[HSE] K5HF4 (C2/m): calculated band gap = 5.35 eV
[r²SCAN] Zr5Te (C2/m): permittivity at 633 nm (ε1) = -3.9, permittivity at 633 nm (ε2) = 24
[r2SCAN+rVV10] C14H14Mn2NO8P (P-1, #2): mean Bader basin volume (N) = 12.2 Å³, mean Bader basin volume (H) = 6.7 Å³, mean Bader basin volume (Mn) = 9.6 Å³, mean Bader basin volume (C) = 9.5 Å³, mean Bader basin volume (P) = 16.3 Å³, mean Bader basin volume (O) = 19.1 Å³
[r²SCAN] LaIr2SnGe (P4/nmm, #129): field gradient Vzz (La) = 1.15 ×10²¹ V/m², field gradient's asymmetry (La) = 0.00, quadrupole coupling size (La) = 5.74 MHz, highest NQR line (La) = 1.23 MHz, field gradient Vzz (Sn) = -6.47 ×10²¹ V/m², field gradient's asymmetry (Sn) = 0.00
[r2SCAN shifted to the HSE06 gap] Nd4MnOSe6 (P63mc, #186) (remark: 4f levels left out): onset of direct absorption at 1 per μm = 2.82 eV, calculated onset above band gap = 0.06 eV, onset of direct absorption at 10 per μm = 3.44 eV, direct absorption at 589 nm = 0.00 per μm, efficiency of an ideal solar cell 0.5 μm thick by direct absorption = 6.5 %
[r2SCAN+rVV10] WO2I2 (P4/mmm, #123): permittivity at 633 nm (ε1) = -4.7, permittivity at 633 nm (ε2) = 23
[r²SCAN] La3Zn (Immm, #71): resistivity times mean free path along worst axis = 16.0 ×10⁻¹⁶ Ω m²
[r²SCAN] Ti2Co2Pt (P4/mbm, #127): plasma frequency = 2.81 eV, rms Fermi velocity = 2.81 ×10⁵ m/s, resistivity times mean free path = 19.2 ×10⁻¹⁶ Ω m², lowest plasma frequency = 2.45 eV, highest plasma frequency = 3.43 eV, resistivity times mean free path along best axis = 14.7 ×10⁻¹⁶ Ω m²
[r2SCAN+rVV10] CrV2Se4S2 (P3m1): magnetisation = 0.003 T, spin polarisation at Fermi level = 73 %
[r²SCAN] Ti4CoIn3 (P4/mmm): electrons per atom (filled shells, In 5p) = 2.5, band centre from the Fermi level (filled shells, In 5p) = -3.15 eV
[r²SCAN] SrPdAgGa2 (I-4m2, #119): calculated band gap = 0.00 eV
[r2SCAN shifted to the HSE06 gap] CaZn2TeO6 (R3, #146): refractive index at 589 nm (across c) = 1.93, refractive index at 589 nm (along c) = 1.90